DFT results

Formula & Space group & Functional & Result \\
\hline
Zr$_{2}$FeAu & No. 123 & r2SCAN meta-GGA & theoretical band gap with spin-orbit coupling 0.00 eV \\
MgCoGe & No. 129 & r2SCAN meta-GGA & width of hyperbolic range 0.00 eV; mean interband ε2 from 800 to 2500 nm 21 \\
LaMgAl & No. 186 & r2SCAN meta-GGA & states at the Fermi level 0.19 per eV per atom \\
Pt$_{6}$SnSb & No. 123 & r2SCAN meta-GGA & states at the Fermi level per eV per atom of its element (Pt 5d) 0.33; states at the Fermi level per eV per atom of its element (Sn 5s) 0.037; states at the Fermi level per eV per atom of its element (Sn 5p) 0.22; states at the Fermi level per eV per atom of its element (Sb 5s) 0.071; states at the Fermi level per eV per atom of its element (Sb 5p) 0.54 \\
CaSc$_{2}$SiN$_{4}$ & No. 63 & HSE06 hybrid DFT & theoretical band gap 2.19 eV \\
Sr2Ag2In & C2/m & r2SCAN meta-GGA & states at the Fermi level per eV per atom of its element (Sr 4d) 0.66; states at the Fermi level per eV per atom of its element (Ag 4d) 0.047; states at the Fermi level per eV per atom of its element (In 5s) 0.048; states at the Fermi level per eV per atom of its element (In 5p) 1.05 \\
C$_{10}$H$_{16}$BrN$_{3}$ & No. 9 & r2SCAN+rVV10 shifted to the HSE06 gap & onset of direct absorption at 1 per μm 5.59 eV; theoretical onset above band gap 0.02 eV; onset of direct absorption at 10 per μm 5.64 eV; direct absorption at 589 nm 0.00 per μm; efficiency of an ideal solar cell 0.5 μm thick by direct absorption 0.0 % \\
Zr$_{2}$ZnAl & No. 123 & r2SCAN meta-GGA & unscreened plasma energy of free electrons 3.92 eV; least unscreened plasma energy over polarisations 2.90 eV; lowest plasmon 15.84 eV; plasmonic quality −ε1/ε2 at 633 nm 0.03; sunlight absorbed by an opaque piece 43 %; daylight through a 10 nm film 29 % \\
BaFeBP2O9 & P-1 & r2SCAN+U & mean Bader charge (Ba) 1.70 e; mean Bader charge (Fe) 2.01 e; mean Bader charge (B) 2.45 e; mean Bader charge (P) 3.88 e; mean Bader charge (O) -1.55 e \\
VPd9Au2 & P4/mmm & r2SCAN meta-GGA & log moment slope with log volume 2.36; hydrostatic bulk modulus 178 GPa \\
NiPtSi$_{2}$ & No. 99 & r2SCAN meta-GGA & absorption of a small sphere in water (400 to 700 nm) 10 μm²/μm³; absorption of a small sphere in water (700 to 1350 nm) 5.4 μm²/μm³ \\
Ca$_{2}$Pt$_{5}$Ga$_{4}$ & No. 69 & r2SCAN meta-GGA & elastic constant (C11) 237 GPa; elastic constant (C12) 66.2 GPa; elastic constant (C13) 95.1 GPa; elastic constant (C22) 158 GPa; elastic constant (C23) 83.8 GPa; elastic constant (C33) 219 GPa \\
Zr3Pt4 & R-3 & r2SCAN meta-GGA & electrons per atom (filled shells, Zr 4d) 2.9; band centre from the Fermi level (filled shells, Zr 4d) -3.11 eV; electrons per atom (filled shells, Pt 5d) 8.9; band centre from the Fermi level (filled shells, Pt 5d) -3.88 eV \\
Ba4(CN2)N2 & Pnma & r2SCAN shifted to the HSE06 gap & refractive index at long wavelengths 2.37; electronic permittivity 5.64; refractive index at 589 nm 2.67; birefringence at long wavelengths 0.185; birefringence at 589 nm 0.192; onset of direct absorption at 1 per μm 2.36 eV \\
Cs2CoBr4 & P21/m & HSE06 hybrid DFT & sizes of the largest moments within atomic spheres (Co) 2.60 μB \\
brownmillerite Sr$_{2}$ScGaO$_{5}$ & - & r2SCAN meta-GGA & hole mass (along c) 0.50 m_e; hole mass (along b) 1.1 m_e \\